r²SCAN gives a Zn atom (bonded to 4 O; 3.94 Å from the defect) at interstitial H (charge -1; as H on metal; nearest metals In at 1.8 Å, Zn at 2.0 Å, In at 2.2 Å, In at 2.7 Å and Zn at 2.8 Å) in amorphous InGaZnO4 (remark: such values missed their lab check; a learned potential made the glass; usually not the lowest form at this charge) a zinc-67 quadrupolar coupling C_Q of -29.2 MHz and a quadrupolar asymmetry of 0.49.